Simulation summary

optB86b-vdW predicts that WMo2TiSe8 (P3m1) (+2.4% uniaxial strain along [11-20]) has a DOS within ~0.4 eV of EF of 0.181 states/eV per atom.